Computed values

Calculations on the Al–Ga complex (Al_{Zr}–Ga_{Zr}) in monoclinic ZrO2 (charge -1, spin 1/2, about C1 symmetry, nucleus: Zr with 7 O at 2.03 to 2.29 Å, 2.23 Å from the atom with the most spin) with HSE06 hybrid DFT (remark: this charge is never the stable one) yield a C_Q(⁹¹Zr) of 36.4 MHz, an asymmetry of the EFG tensor of 0.36, a Voronoi spin population of the atom of -0.008 electrons, a N_s↑ − N_s↓ in the atom's PAW sphere of -0.002 electrons and a d-orbital spin population in the atom's PAW sphere of -0.007 electrons.